First-principles data

20 µm of 2H-C, doped to 2.8e16 cm⁻³ / Quantum ESPRESSO (PBE) (remark: an upper limit) / decimal logarithm of the current density due to tunnelling at breakdown -20 A/cm²
LaOS [Cmce, no. 64] / DFT (r2SCAN) / density 5.29 g/cc / ΔE vs. competing phases -2 meV/atom / energy of cohesion 6.14 eV atom⁻¹
Mg3Ti2O5 [I4/mmm] / DFT (r2SCAN) / computed bandgap energy 0.0 eV
singly negative NV centre with back-site carbon in zinc-blende SiC subjected to a lattice strain of (−1, −1.6, +0.5) percent / r2SCAN with broken-symmetry determinants / singlet–triplet gap (ES − ET) 0.12 eV